Computed values

Calculations on KHSe in P21/m with DFT (PBEsol) yield a bulk elastic modulus of 14 GPa.

With DFT (PBEsol), we obtain for potassium manganese arsenide (KMnAs) in P4/nmm, No. 129 (at 4.5 GPa) a bulk elastic modulus of 49 GPa.

With DFT (PBEsol), we obtain for K4Cd4As2BiSb in I4mm a bulk elastic modulus of 25 GPa.

Calculations on intermetallic IrAgZnGa in F-43m, No. 216 (on the lattice of IrRhZnGa) with DFT (PBEsol) yield a bulk elastic modulus of 253 GPa.

With rVV10, we obtain for tin bromide (Sn3Br8) in P2_1/c, No. 14 a bulk elastic modulus of 20 GPa.

Calculations on CsCl-type HfRu with DFT (PBEsol) yield a bulk elastic modulus of 217 GPa.

With r2SCAN meta-GGA, we obtain for intermetallic V2MnIr9 in P4/mmm, No. 123 (remark: not the ground state) a bulk elastic modulus of 322 GPa.

With MACE-MPA-0 (machine-learned potential), we obtain for intermetallic PtNi2CuTi4 in P4mm, No. 99 a bulk elastic modulus of 140 GPa.